orthorhombic MnCoNi₆ (space group #25)
functional: PBEsol
N(E) within ~0.2 eV of E_F: 1.195 states/eV per atom
electron spin polarization in an energy window around E_F: -55.03 %
max. atomic spin moment m_s: 3.019 μ_B

Cu3MnSb2 (space group P4mm)
functional: PBE
N(E) within ~0.2 eV of E_F: 0.403 states/eV per atom
electron spin polarization in an energy window around E_F: -16.91 %
max. atomic spin moment m_s: 3.631 μ_B

trigonal SnSiGe₂ (space group #156), -3% [11-20] uniaxial strain
functional: PBE
N(E) within ~0.2 eV of E_F: 0.063 states/eV per atom

hexagonal NiAgIn (space group #194)
functional: PBEsol
N(E) within ~0.2 eV of E_F: 0.500 states/eV per atom

orthorhombic PtPdSi₂ (space group #26), (010)-plane biaxial strain: +2.4%
functional: PBE
N(E) within ~0.2 eV of E_F: 0.249 states/eV per atom

rhombohedral Zr₃CN (space group #161), (0001)-plane biaxial strain: +2.4%
functional: PBEsol
N(E) within ~0.2 eV of E_F: 0.803 states/eV per atom

tetragonal Co₂NiSi₆ (space group #139)
functional: PBEsol
N(E) within ~0.2 eV of E_F: 0.244 states/eV per atom

HfSi3C2Ge2 (space group P3m1), at 4 GPa
functional: MS2
N(E) within ~0.2 eV of E_F: 0.257 states/eV per atom

hexagonal MgAuGa (space group #189)
functional: LDA
N(E) within ~0.2 eV of E_F: 0.288 states/eV per atom

trigonal PdNiGe (space group #156)
functional: WC
N(E) within ~0.2 eV of E_F: 0.529 states/eV per atom

monoclinic Au₃InSb (space group #10), +1.5% [001] uniaxial strain
functional: PBEsol
N(E) within ~0.2 eV of E_F: 0.361 states/eV per atom
uniaxial stress (tension positive): 0.684 GPa

WMn (space group Cmmm)
functional: r²SCAN
N(E) within ~0.2 eV of E_F: 0.750 states/eV per atom
average v_F: 4.910 10⁵ m/s
electron spin polarization in an energy window around E_F: 15.38 %
max. atomic spin moment m_s: 2.104 μ_B

orthorhombic HfNbSi₄ (space group #38)
functional: BLYP
N(E) within ~0.2 eV of E_F: 0.439 states/eV per atom

face-centered cubic Pb
functional: optB86b-vdW
remark: doubtful
N(E) within ~0.2 eV of E_F: 0.506 states/eV per atom

hexagonal Pd₃Sn (space group #187)
functional: PBE
remark: doubtful
N(E) within ~0.2 eV of E_F: 0.685 states/eV per atom

monoclinic HfTi₃Si₄ (space group #6)
functional: SCAN
N(E) within ~0.2 eV of E_F: 0.270 states/eV per atom

B2 TiRu (space group Pm-3m)
functional: LDA
N(E) within ~0.2 eV of E_F: 0.263 states/eV per atom
average v_F: 7.079 10⁵ m/s

orthorhombic InB₃N₂As₂ (space group #25)
functional: rVV10
remark: doubtful
N(E) within ~0.2 eV of E_F: 0.034 states/eV per atom

monoclinic Co₂Pt₂PdNi (space group #12), (001)-plane biaxial strain: -0.5%
functional: PBE
N(E) within ~0.2 eV of E_F: 1.089 states/eV per atom
electron spin polarization in an energy window around E_F: -59.52 %
max. atomic spin moment m_s: 1.934 μ_B
E(ε) − E(0): 0.716 meV/atom
average in-plane normal stress (+ tensile, − compressive): -1.677 GPa

YRe2SiC (space group Cmcm)
functional: optB86b-vdW
N(E) within ~0.2 eV of E_F: 0.451 states/eV per atom

AlB2-type YB₂ (space group #191)
functional: r²SCAN
N(E) within ~0.2 eV of E_F: 0.283 states/eV per atom
average v_F: 6.582 10⁵ m/s

orthorhombic TiMoVN₃ (space group #44)
functional: r²SCAN
N(E) within ~0.2 eV of E_F: 0.609 states/eV per atom

Ni2TlSe2 (space group I4/mmm)
functional: LDA
N(E) within ~0.2 eV of E_F: 1.009 states/eV per atom

B11 TiAg (space group #129), P = 6 GPa
functional: LDA
remark: doubtful
N(E) within ~0.2 eV of E_F: 0.518 states/eV per atom
average v_F: 3.409 10⁵ m/s